Calculated properties

transition-state theory with Eckart tunneling on ωB97M-V//ωB97X-D3(BJ) predicts that the gas-phase abstraction reaction between Mo(N(CH$_3$)$_2$)4 and CH$_3$ producing Mo(CH$_3$NCH$_2$)(N(CH$_3$)$_2$)3 plus CH$_4$ (remark: not checked against measurements; overstated, as the saddle lies below the reactants) has a decadic logarithm of the reaction rate constant in cm³ per molecule per second at 100 °C in the high-pressure limit of -15.7, a decadic logarithm of the reaction rate constant in cm³ per molecule per second at 200 °C in the high-pressure limit of -15.4, a decadic logarithm of the reaction rate constant in cm³ per molecule per second at 300 °C in the high-pressure limit of -15.2 and a decadic logarithm of the reaction rate constant in cm³ per molecule per second at 400 °C in the high-pressure limit of -15.0. transition-state theory with Eckart tunneling on PW6B95-D3(BJ)//ωB97X-D3(BJ) gives the gas-phase protolysis MoH2(EtCp)2 + HI → MoH(EtCp)2I + H2 (remark: the same calculation in ωB97M-V missed its lab check on rates) a decadic logarithm of the reaction rate constant in cm³ per molecule per second at 100 °C in the high-pressure limit of -21.8, a decadic logarithm of the reaction rate constant in cm³ per molecule per second at 200 °C in the high-pressure limit of -20.1, a decadic logarithm of the reaction rate constant in cm³ per molecule per second at 300 °C in the high-pressure limit of -18.9 and a decadic logarithm of the reaction rate constant in cm³ per molecule per second at 400 °C in the high-pressure limit of -18.0. transition-state theory with Eckart tunneling on PBE0-D3(BJ)//ωB97X-D3(BJ) gives the gas-phase formation of MoH(CH$_2$CHCH$_2$)$_3$ and BH$_2$CH$_2$CHCH$_2$ from Mo(CH$_2$CHCH$_2$)$_4$ and BH$_3$ via ligand exchange (remark: not checked against measurements; the pair may be trapped as a complex) a decadic logarithm of the reaction rate constant in cm³ per molecule per second at 100 °C in the high-pressure limit of -18.6, a decadic logarithm of the reaction rate constant in cm³ per molecule per second at 200 °C in the high-pressure limit of -17.4, a decadic logarithm of the reaction rate constant in cm³ per molecule per second at 300 °C in the high-pressure limit of -16.6 and a decadic logarithm of the reaction rate constant in cm³ per molecule per second at 400 °C in the high-pressure limit of -16.1. transition-state theory with Eckart tunneling on CCSD(T)//ωB97X-D3(BJ) gives the gas-phase protolysis Ga(CH3)2(NH2) + NH3 → Ga(CH3)(NH2)2 + CH4 (remark: the same calculation in ωB97M-V missed its lab check on rates; its basis overbinds saddles with such heavy atoms, so the barrier is probably too low) a decadic logarithm of the reaction rate constant in cm³ per molecule per second at 100 °C in the high-pressure limit of -26.0, a decadic logarithm of the reaction rate constant in cm³ per molecule per second at 200 °C in the high-pressure limit of -23.5, a decadic logarithm of the reaction rate constant in cm³ per molecule per second at 300 °C in the high-pressure limit of -21.6 and a decadic logarithm of the reaction rate constant in cm³ per molecule per second at 400 °C in the high-pressure limit of -20.3. transition-state theory with Eckart tunneling on ωB97M-V//ωB97X-D3(BJ) gives the gas-phase ligand exchange NbH3Cp2 + SiH2Cl2 → NbH2Cp2Cl + SiH3Cl (remark: not checked against measurements; part of the path wasn't followed, so the barrier may be higher) a decadic logarithm of the reaction rate constant in cm³ per molecule per second at 100 °C in the high-pressure limit of -28.2, a decadic logarithm of the reaction rate constant in cm³ per molecule per second at 200 °C in the high-pressure limit of -25.4, a decadic logarithm of the reaction rate constant in cm³ per molecule per second at 300 °C in the high-pressure limit of -23.5 and a decadic logarithm of the reaction rate constant in cm³ per molecule per second at 400 °C in the high-pressure limit of -22.2. transition-state theory with Eckart tunneling on CCSD(T)//ωB97X-D3(BJ) predicts that SiCl$_4$ + GeH$_3$ → SiCl$_3$ + GeH$_3$Cl (abstraction, gas phase) (remark: this method's rates of abstraction were about tenfold off measurements; its basis overbinds saddles with such heavy atoms, so the barrier is probably too low) has a decadic logarithm of the reaction rate constant in cm³ per molecule per second at 100 °C in the high-pressure limit of -25.1, a decadic logarithm of the reaction rate constant in cm³ per molecule per second at 200 °C in the high-pressure limit of -22.4, a decadic logarithm of the reaction rate constant in cm³ per molecule per second at 300 °C in the high-pressure limit of -20.6 and a decadic logarithm of the reaction rate constant in cm³ per molecule per second at 400 °C in the high-pressure limit of -19.4. transition-state theory with Eckart tunneling on PBE0-D3(BJ)//ωB97X-D3(BJ) gives the gas-phase oxygen transfer Rh(C2H4)2(acac) + N2O → RhO(C2H4)2(acac) + N2 (acac: acetylacetonate) (remark: the same calculation in ωB97M-V missed its lab check on rates; needs a change of spin, so may be far slower; a far lower saddle may exist) a log10 of the triplet-channel high-pressure limiting rate coefficient in cm³ molecule⁻¹ s⁻¹ at 100 °C of -39.2, a log10 of the triplet-channel high-pressure limiting rate coefficient in cm³ molecule⁻¹ s⁻¹ at 200 °C of -33.6, a log10 of the triplet-channel high-pressure limiting rate coefficient in cm³ molecule⁻¹ s⁻¹ at 300 °C of -29.8 and a log10 of the triplet-channel high-pressure limiting rate coefficient in cm³ molecule⁻¹ s⁻¹ at 400 °C of -27.1. transition-state theory with Eckart tunneling on r2SCAN-D4//ωB97X-D3(BJ) gives the gas-phase abstraction Ti(N(CH3)2)2Cl2 + SiCl3 → Ti(N(CH3)2)2Cl + SiCl4 (remark: not checked against measurements; overstated, as the saddle lies below the reactants) a decadic logarithm of the reaction rate constant in cm³ per molecule per second at 100 °C in the high-pressure limit of -18.0, a decadic logarithm of the reaction rate constant in cm³ per molecule per second at 200 °C in the high-pressure limit of -17.7, a decadic logarithm of the reaction rate constant in cm³ per molecule per second at 300 °C in the high-pressure limit of -17.5 and a decadic logarithm of the reaction rate constant in cm³ per molecule per second at 400 °C in the high-pressure limit of -17.3. transition-state theory with Eckart tunneling on r2SCAN-D4//ωB97X-D3(BJ) gives SiH(CH$_3$)$_3$ + NH$_2$ → SiH(CH$_2$)(CH$_3$)$_2$ + NH$_3$ (abstraction, gas phase) a decadic logarithm of the reaction rate constant in cm³ per molecule per second at 100 °C in the high-pressure limit of -14.1, a decadic logarithm of the reaction rate constant in cm³ per molecule per second at 200 °C in the high-pressure limit of -13.9, a decadic logarithm of the reaction rate constant in cm³ per molecule per second at 300 °C in the high-pressure limit of -13.7 and a decadic logarithm of the reaction rate constant in cm³ per molecule per second at 400 °C in the high-pressure limit of -13.6. transition-state theory with Eckart tunneling on PBE0-D3(BJ)//ωB97X-D3(BJ) predicts that the gas-phase formation of Ti(PH$_2$)F$_3$ and HF from TiF$_4$ and PH$_3$ by protonolysis (remark: the same calculation in ωB97M-V missed its lab check on rates) has a decadic logarithm of the reaction rate constant in cm³ per molecule per second at 100 °C in the high-pressure limit of -33.9, a decadic logarithm of the reaction rate constant in cm³ per molecule per second at 200 °C in the high-pressure limit of -29.4, a decadic logarithm of the reaction rate constant in cm³ per molecule per second at 300 °C in the high-pressure limit of -26.5 and a decadic logarithm of the reaction rate constant in cm³ per molecule per second at 400 °C in the high-pressure limit of -24.4. transition-state theory with Eckart tunneling on PBE0-D3(BJ)//ωB97X-D3(BJ) gives the protonolysis reaction ReF$_6$ + CH$_3$CH(CH$_3$)OH → Re(CH$_3$CH(CH$_3$)O)F$_5$ + HF in the gas phase (remark: the same calculation in ωB97M-V missed its lab check on rates; strong spin-orbit coupling is left out) a decadic logarithm of the reaction rate constant in cm³ per molecule per second at 100 °C in the high-pressure limit of -20.0, a decadic logarithm of the reaction rate constant in cm³ per molecule per second at 200 °C in the high-pressure limit of -19.1, a decadic logarithm of the reaction rate constant in cm³ per molecule per second at 300 °C in the high-pressure limit of -18.4 and a decadic logarithm of the reaction rate constant in cm³ per molecule per second at 400 °C in the high-pressure limit of -18.0. transition-state theory with Eckart tunneling on r2SCAN-D4//ωB97X-D3(BJ) gives the gas-phase oxidative addition Rh(Me-amd)(CO)2 + CH3CH2I → Rh(Me-amd)(C2H5)I(CO)2 (Me-amd: N,N'-dimethylacetamidinate) (remark: the same calculation in ωB97M-V missed its lab check on rates; may be far slower at low pressure; backside and radical paths weren't searched) a decadic logarithm of the reaction rate constant in cm³ per molecule per second at 100 °C in the high-pressure limit of -34.5, a decadic logarithm of the reaction rate constant in cm³ per molecule per second at 200 °C in the high-pressure limit of -30.5, a decadic logarithm of the reaction rate constant in cm³ per molecule per second at 300 °C in the high-pressure limit of -27.9 and a decadic logarithm of the reaction rate constant in cm³ per molecule per second at 400 °C in the high-pressure limit of -26.0. transition-state theory with Eckart tunneling on r2SCAN-D4//ωB97X-D3(BJ) predicts that the gas-phase ligand exchange NiCp(NO) + Al(CH3)3 → Ni(CH3)(NO) + Al(CH3)2Cp (remark: not checked against measurements; in ωB97M-V at 300 °C it's limited by the products' separation, so only an upper bound; spin-contaminated; overstated, as the saddle lies below the reactants) has a decadic logarithm of the reaction rate constant in cm³ per molecule per second at 100 °C in the high-pressure limit of -31.8, a decadic logarithm of the reaction rate constant in cm³ per molecule per second at 200 °C in the high-pressure limit of -26.7, a decadic logarithm of the reaction rate constant in cm³ per molecule per second at 300 °C in the high-pressure limit of -23.4 and a decadic logarithm of the reaction rate constant in cm³ per molecule per second at 400 °C in the high-pressure limit of -21.0. transition-state theory with Eckart tunneling on ωB97M-V//ωB97X-D3(BJ) gives the gas-phase abstraction Sc(N(CH3)2)3 + OH → Sc(CH3NCH2)(N(CH3)2)2 + H2O (remark: not checked against measurements; in ωB97M-V at 300 °C it's limited by collisions, so only an upper bound; overstated, as the saddle lies below the reactants; the pair may be trapped as a complex) a decadic logarithm of the reaction rate constant in cm³ per molecule per second at 100 °C in the high-pressure limit of -9.3, a decadic logarithm of the reaction rate constant in cm³ per molecule per second at 200 °C in the high-pressure limit of -9.2, a decadic logarithm of the reaction rate constant in cm³ per molecule per second at 300 °C in the high-pressure limit of -9.2 and a decadic logarithm of the reaction rate constant in cm³ per molecule per second at 400 °C in the high-pressure limit of -9.1. transition-state theory with Eckart tunneling on PW6B95-D3(BJ)//ωB97X-D3(BJ) predicts that the gas-phase protolysis In(CH3)Cl2 + HCl → InCl3 + CH4 (remark: the same calculation in ωB97M-V missed its lab check on rates) has a decadic logarithm of the reaction rate constant in cm³ per molecule per second at 100 °C in the high-pressure limit of -21.4, a decadic logarithm of the reaction rate constant in cm³ per molecule per second at 200 °C in the high-pressure limit of -19.8, a decadic logarithm of the reaction rate constant in cm³ per molecule per second at 300 °C in the high-pressure limit of -18.6 and a decadic logarithm of the reaction rate constant in cm³ per molecule per second at 400 °C in the high-pressure limit of -17.8. transition-state theory with Eckart tunneling on CCSD(T)//ωB97X-D3(BJ) gives the gas-phase insertion SiCl(CH3)3 + SiF2 → CH3SiCl(CH3)SiF2CH3 (remark: the same calculation in ωB97M-V missed its lab check on rates; may be far slower at low pressure) a decadic logarithm of the reaction rate constant in cm³ per molecule per second at 100 °C in the high-pressure limit of -36.6, a decadic logarithm of the reaction rate constant in cm³ per molecule per second at 200 °C in the high-pressure limit of -32.0, a decadic logarithm of the reaction rate constant in cm³ per molecule per second at 300 °C in the high-pressure limit of -29.0 and a decadic logarithm of the reaction rate constant in cm³ per molecule per second at 400 °C in the high-pressure limit of -26.8. transition-state theory with Eckart tunneling on CCSD(T)//ωB97X-D3(BJ) gives the gas-phase formation of B(OCH$_3$)$_3$ and HBr from BBr(OCH$_3$)$_2$ and CH$_3$OH by protonolysis (remark: the same calculation in ωB97M-V missed its lab check on rates; overstated, as the saddle lies below the reactants; its basis overbinds saddles with such heavy atoms, so the barrier is probably too low) a decadic logarithm of the reaction rate constant in cm³ per molecule per second at 100 °C in the high-pressure limit of -16.5, a decadic logarithm of the reaction rate constant in cm³ per molecule per second at 200 °C in the high-pressure limit of -16.2, a decadic logarithm of the reaction rate constant in cm³ per molecule per second at 300 °C in the high-pressure limit of -15.9 and a decadic logarithm of the reaction rate constant in cm³ per molecule per second at 400 °C in the high-pressure limit of -15.8. transition-state theory with Eckart tunneling on PBE0-D3(BJ)//ωB97X-D3(BJ) predicts that the vapor-phase conversion of RhH(CO)$_3$ into RhH(SiH$_3$)$_2$(CO)$_3$ via Si$_2$H$_6$ oxidative addition (remark: the same calculation in ωB97M-V missed its lab check on rates; may be far slower at low pressure) has a decadic logarithm of the reaction rate constant in cm³ per molecule per second at 100 °C in the high-pressure limit of -16.4, a decadic logarithm of the reaction rate constant in cm³ per molecule per second at 200 °C in the high-pressure limit of -16.0, a decadic logarithm of the reaction rate constant in cm³ per molecule per second at 300 °C in the high-pressure limit of -15.7 and a decadic logarithm of the reaction rate constant in cm³ per molecule per second at 400 °C in the high-pressure limit of -15.5. transition-state theory with Eckart tunneling on PBE0-D3(BJ)//ωB97X-D3(BJ) predicts that the gas-phase abstraction Rh(EtCp)(chd) + Br → Rh(cyclo[C(CHCH3)CHCHCHCH])(chd) + HBr (chd: 1,3-cyclohexadiene) (remark: not checked against measurements; overstated, as the saddle lies below the reactants) has a decadic logarithm of the reaction rate constant in cm³ per molecule per second at 100 °C in the high-pressure limit of -9.6, a decadic logarithm of the reaction rate constant in cm³ per molecule per second at 200 °C in the high-pressure limit of -9.5, a decadic logarithm of the reaction rate constant in cm³ per molecule per second at 300 °C in the high-pressure limit of -9.5 and a decadic logarithm of the reaction rate constant in cm³ per molecule per second at 400 °C in the high-pressure limit of -9.6. transition-state theory with Eckart tunneling on r2SCAN-D4//ωB97X-D3(BJ) gives the gas-phase formation of SiClI$_2$CH$_3$ and CH$_4$ from SiClI(CH$_3$)$_2$ and HI by protonolysis (remark: the same calculation in ωB97M-V missed its lab check on rates) a decadic logarithm of the reaction rate constant in cm³ per molecule per second at 100 °C in the high-pressure limit of -38.0, a decadic logarithm of the reaction rate constant in cm³ per molecule per second at 200 °C in the high-pressure limit of -32.9, a decadic logarithm of the reaction rate constant in cm³ per molecule per second at 300 °C in the high-pressure limit of -29.6 and a decadic logarithm of the reaction rate constant in cm³ per molecule per second at 400 °C in the high-pressure limit of -27.2. transition-state theory with Eckart tunneling on ωB97M-V//ωB97X-D3(BJ) predicts that the Hf(CH$_3$O)$_3$(HCHO) + HF abstraction channel of the gas-phase F + Hf(CH$_3$O)$_4$ reaction (remark: not checked against measurements; in ωB97M-V at 300 °C it's limited by collisions, so only an upper bound; overstated, as the saddle lies below the reactants) has a decadic logarithm of the reaction rate constant in cm³ per molecule per second at 100 °C in the high-pressure limit of -9.3, a decadic logarithm of the reaction rate constant in cm³ per molecule per second at 200 °C in the high-pressure limit of -9.2, a decadic logarithm of the reaction rate constant in cm³ per molecule per second at 300 °C in the high-pressure limit of -9.2 and a decadic logarithm of the reaction rate constant in cm³ per molecule per second at 400 °C in the high-pressure limit of -9.2. transition-state theory with Eckart tunneling on r2SCAN-D4//ωB97X-D3(BJ) gives the gas-phase formation of Pt(HCOO)(CH$_3$)(CO)$_2$ and CH$_4$ from Pt(CH$_3$)$_2$(CO)$_2$ and HCOOH by protonolysis (remark: the same calculation in ωB97M-V missed its lab check on rates) a decadic logarithm of the reaction rate constant in cm³ per molecule per second at 100 °C in the high-pressure limit of -27.9, a decadic logarithm of the reaction rate constant in cm³ per molecule per second at 200 °C in the high-pressure limit of -25.1, a decadic logarithm of the reaction rate constant in cm³ per molecule per second at 300 °C in the high-pressure limit of -23.3 and a decadic logarithm of the reaction rate constant in cm³ per molecule per second at 400 °C in the high-pressure limit of -21.9. transition-state theory with Eckart tunneling on PW6B95-D3(BJ)//ωB97X-D3(BJ) gives the gas-phase oxidative addition Rh(Me-amd)(CO) + CH4 → RhH(Me-amd)(CH3)(CO) (Me-amd: N,N'-dimethylacetamidinate) (remark: the same calculation in ωB97M-V missed its lab check on rates; overstated, as the saddle lies below the reactants; may be far slower at low pressure) a decadic logarithm of the reaction rate constant in cm³ per molecule per second at 100 °C in the high-pressure limit of -13.4, a decadic logarithm of the reaction rate constant in cm³ per molecule per second at 200 °C in the high-pressure limit of -13.4, a decadic logarithm of the reaction rate constant in cm³ per molecule per second at 300 °C in the high-pressure limit of -13.3 and a decadic logarithm of the reaction rate constant in cm³ per molecule per second at 400 °C in the high-pressure limit of -13.2. transition-state theory with Eckart tunneling on r2SCAN-D4//ωB97X-D3(BJ) gives the vapor-phase conversion of Rh(CH$_2$CHCH$_2$)(CO)$_2$ into RhH(CH$_2$CHCH$_2$)F(CO)$_2$ via HF oxidative addition (remark: the same calculation in ωB97M-V missed its lab check on rates; may be far slower at low pressure) a decadic logarithm of the reaction rate constant in cm³ per molecule per second at 100 °C in the high-pressure limit of -30.0, a decadic logarithm of the reaction rate constant in cm³ per molecule per second at 200 °C in the high-pressure limit of -26.4, a decadic logarithm of the reaction rate constant in cm³ per molecule per second at 300 °C in the high-pressure limit of -24.0 and a decadic logarithm of the reaction rate constant in cm³ per molecule per second at 400 °C in the high-pressure limit of -22.3. transition-state theory with Eckart tunneling on PW6B95-D3(BJ)//ωB97X-D3(BJ) predicts that the gas-phase protolysis GeH3F + HF → GeH2F2 + H2 (remark: the same calculation in ωB97M-V missed its lab check on rates) has a decadic logarithm of the reaction rate constant in cm³ per molecule per second at 100 °C in the high-pressure limit of -29.9, a decadic logarithm of the reaction rate constant in cm³ per molecule per second at 200 °C in the high-pressure limit of -26.3, a decadic logarithm of the reaction rate constant in cm³ per molecule per second at 300 °C in the high-pressure limit of -23.8 and a decadic logarithm of the reaction rate constant in cm³ per molecule per second at 400 °C in the high-pressure limit of -22.1. transition-state theory with Eckart tunneling on ωB97M-V//ωB97X-D3(BJ) predicts that the gas-phase formation of Sn(CH$_3$)$_2$F$_2$ and CH$_4$ from Sn(CH$_3$)$_3$F and HF by protonolysis (remark: this method missed its lab check on rates) has a decadic logarithm of the reaction rate constant in cm³ per molecule per second at 100 °C in the high-pressure limit of -23.1, a decadic logarithm of the reaction rate constant in cm³ per molecule per second at 200 °C in the high-pressure limit of -21.0, a decadic logarithm of the reaction rate constant in cm³ per molecule per second at 300 °C in the high-pressure limit of -19.6 and a decadic logarithm of the reaction rate constant in cm³ per molecule per second at 400 °C in the high-pressure limit of -18.6. transition-state theory with Eckart tunneling on r2SCAN-D4//ωB97X-D3(BJ) predicts that the protonolysis reaction TiBr$_4$ + CH$_3$C(O)OH → Ti(CH$_3$C(O)O)Br$_3$ + HBr in the gas phase (remark: the same calculation in ωB97M-V missed its lab check on rates) has a decadic logarithm of the reaction rate constant in cm³ per molecule per second at 100 °C in the high-pressure limit of -15.5, a decadic logarithm of the reaction rate constant in cm³ per molecule per second at 200 °C in the high-pressure limit of -15.2, a decadic logarithm of the reaction rate constant in cm³ per molecule per second at 300 °C in the high-pressure limit of -14.9 and a decadic logarithm of the reaction rate constant in cm³ per molecule per second at 400 °C in the high-pressure limit of -14.7. transition-state theory with Eckart tunneling on PBE0-D3(BJ)//ωB97X-D3(BJ) predicts that the gas-phase formation of Ga(CH$_3$)Cl$_2$ and CH$_4$ from Ga(CH$_3$)$_2$Cl and HCl by protonolysis (remark: the same calculation in ωB97M-V missed its lab check on rates) has a decadic logarithm of the reaction rate constant in cm³ per molecule per second at 100 °C in the high-pressure limit of -16.8, a decadic logarithm of the reaction rate constant in cm³ per molecule per second at 200 °C in the high-pressure limit of -16.0, a decadic logarithm of the reaction rate constant in cm³ per molecule per second at 300 °C in the high-pressure limit of -15.5 and a decadic logarithm of the reaction rate constant in cm³ per molecule per second at 400 °C in the high-pressure limit of -15.0. transition-state theory with Eckart tunneling on PW6B95-D3(BJ)//ωB97X-D3(BJ) gives the Pt(CH$_2$)(CH$_3$)(CO)$_2$ + HCl abstraction channel of the gas-phase Cl + Pt(CH$_3$)$_2$(CO)$_2$ reaction (remark: not checked against measurements; overstated, as the saddle lies below the reactants) a decadic logarithm of the reaction rate constant in cm³ per molecule per second at 100 °C in the high-pressure limit of -9.4, a decadic logarithm of the reaction rate constant in cm³ per molecule per second at 200 °C in the high-pressure limit of -9.4, a decadic logarithm of the reaction rate constant in cm³ per molecule per second at 300 °C in the high-pressure limit of -9.4 and a decadic logarithm of the reaction rate constant in cm³ per molecule per second at 400 °C in the high-pressure limit of -9.5. transition-state theory with Eckart tunneling on PW6B95-D3(BJ)//ωB97X-D3(BJ) predicts that the gas-phase formation of TiCl$_2$F$_2$ and HCl from TiCl$_3$F and HF by protonolysis (remark: the same calculation in ωB97M-V missed its lab check on rates) has a decadic logarithm of the reaction rate constant in cm³ per molecule per second at 100 °C in the high-pressure limit of -17.7, a decadic logarithm of the reaction rate constant in cm³ per molecule per second at 200 °C in the high-pressure limit of -16.8, a decadic logarithm of the reaction rate constant in cm³ per molecule per second at 300 °C in the high-pressure limit of -16.1 and a decadic logarithm of the reaction rate constant in cm³ per molecule per second at 400 °C in the high-pressure limit of -15.6. transition-state theory with Eckart tunneling on PBE0-D3(BJ)//ωB97X-D3(BJ) predicts that the gas-phase abstraction ScCp2Cl + SiH3 → ScCp2 + SiH3Cl (remark: not checked against measurements; overstated, as the saddle lies below the reactants) has a decadic logarithm of the reaction rate constant in cm³ per molecule per second at 100 °C in the high-pressure limit of -13.7, a decadic logarithm of the reaction rate constant in cm³ per molecule per second at 200 °C in the high-pressure limit of -12.9, a decadic logarithm of the reaction rate constant in cm³ per molecule per second at 300 °C in the high-pressure limit of -12.5 and a decadic logarithm of the reaction rate constant in cm³ per molecule per second at 400 °C in the high-pressure limit of -12.6. transition-state theory with Eckart tunneling on ωB97M-V//ωB97X-D3(BJ) gives the insertion Sn(CH$_3$)$_4$(g) + SiHCl(g) → Sn(SiHClCH$_3$)(CH$_3$)$_3$(g) (remark: this method missed its lab check on rates; may be far slower at low pressure) a decadic logarithm of the reaction rate constant in cm³ per molecule per second at 100 °C in the high-pressure limit of -17.6, a decadic logarithm of the reaction rate constant in cm³ per molecule per second at 200 °C in the high-pressure limit of -16.9, a decadic logarithm of the reaction rate constant in cm³ per molecule per second at 300 °C in the high-pressure limit of -16.4 and a decadic logarithm of the reaction rate constant in cm³ per molecule per second at 400 °C in the high-pressure limit of -16.0.